DFT results

Q: What does ωB97X-D3(BJ) give for the reactant complex of the gas-phase reaction MoH2Cp2 + Si(OCH3)(OSiH3)3 → MoH(OSi(OSiH3)3)Cp2 + CH4 (singlet; second reactant: a molecular model of a methoxy group; surface modeled: silica)?
A: The scissile Mo–H bond distance is 1.67 Å, the Mayer bond order of the Mo–H bond broken in the reaction is 0.80, the scissile C–O bond distance is 1.42 Å, the Mayer bond order of the C–O bond broken in the reaction is 0.86, the Mo–O distance (bond formed in the reaction) is 4.25 Å and the Mayer bond order of the new Mo–O bond made by the reaction is 0.00.

Q: What does ωB97X-D3(BJ) give for the product complex of the gas-phase ligand exchange MoH2(EtCp)2 + SiH2Cl2 → MoH(EtCp)2Cl + SiH3Cl (singlet)?
A: The scissile Mo–H bond distance is 3.72 Å, the Mayer bond order of the Mo–H bond broken in the reaction is 0.00, the scissile Si–Cl bond distance is 2.96 Å, the Mayer bond order of the Si–Cl bond broken in the reaction is 0.17, the Mo–Cl distance (bond formed in the reaction) is 2.47 Å and the Mayer bond order of the new Mo–Cl bond made by the reaction is 0.73.

Task: estimate the ωB97X-D3(BJ) result for the reactant complex of the gas-phase ligand exchange MoH2(EtCp)2 + Zn(C2H5)2 → MoH(C2H5)(EtCp)2 + ZnH(C2H5) (singlet).
Answer: scissile Mo–H bond distance 1.68 Å, Mayer bond order of the Mo–H bond broken in the reaction 0.74, scissile Zn–C bond distance 2.01 Å, Mayer bond order of the Zn–C bond broken in the reaction 0.92, Mo–C distance (bond formed in the reaction) 4.19 Å and Mayer bond order of the new Mo–C bond made by the reaction 0.00

Task: estimate the ωB97X-D3(BJ) result for the gas-phase formation of MoH₂Cl₃ and SiH₃Cl from MoHCl₄ and SiH₄ via ligand exchange.
Answer: newly formed Mo–H bond distance in product 1 1.64 Å, MBO of the newly formed Mo–H bond in product 1 0.83, Hirshfeld charge of Mo in the first product 0.56 e, distance between the newly bonded Si and Cl atoms in the second product 2.05 Å, BO_Mayer(Si–Cl) of the new bond in product 2 1.13 and q(Si) (Hirshfeld, second product) 0.34 e

Q: What does ωB97X-D3(BJ) give for the reactant complex of the gas-phase protolysis MoHCp(CO)3 + HCOOH → Mo(HCOO)Cp(CO)3 + H2 (singlet)?
A: The scissile Mo–H bond distance is 1.71 Å, the Mayer bond order of the Mo–H bond broken in the reaction is 0.72, the scissile H–O bond distance is 0.98 Å, the Mayer bond order of the H–O bond broken in the reaction is 0.91, the Mo–O distance (bond formed in the reaction) is 4.05 Å and the Mayer bond order of the new Mo–O bond made by the reaction is 0.00.